Computed values

Compound; Symmetry; System; experiment; Theory; Remark; net spin moment [μB/atom]
BaVNiP2; I-4m2; +1.6% biaxial strain in the (110) plane; -; vdW-DF-cx; -; 0.18
LiBa2TiO6; Fm-3m; in the unit cell of LiBa2RuO6; -; PBEsol; doubtful: two programs disagree under PBEsol; 0.30
FePtNi2; P4/mmm; -; -; SCAN; -; 1.33
CoSiO3; Pmma; -; -; rVV10; doubtful: the cell isn't fully relaxed; 0.60
V3S5Se; P3m1; -; -; r2SCAN+D3(BJ); -; 0.32
TaPd2Ni; P4/mmm; -; -; r2SCAN+SOC; -; 0.18
L12 FePt3; Pm-3m; -; FePt3 (disordered, Fm-3m): saturation moment per atom 1 μB (disordered by plastic deformation, 24.9 at.% Fe); HSE06; not the ground state; 1.33
TaTiNi2Ge4; P4mm; under 10 GPa; -; PBEsol+SOC; -; 0.06
TaTi2N3; P63mc; in the unit cell of TaW2N3; -; MS1; -; 0.17
L12 MnPt3; -; -; saturation moment per atom 1.03 μB (Cu3Au type, 77 K); PBEsol; -; 1.05
ZrFe5; F-43m; at 5 GPa; -; r2SCAN; -; 1.94
VSe; P63/mmc; uniaxially strained by -2% along [0001]; -; r2SCAN; not the ground state; 1.49
Heusler MnFe2Si; -; -; saturation moment per atom 0.44 μB (L21, spontaneous magnetisation at 4.2 or 5 K); MS0; -; 0.75
Fr2RhF5; P4/mmm; -; -; r2SCAN; -; 0.00
LaMnAs; P4/nmm; -; -; BEEF-vdW; -; 0.42
SnVS3Se; P3m1; -; -; LAK; -; 0.17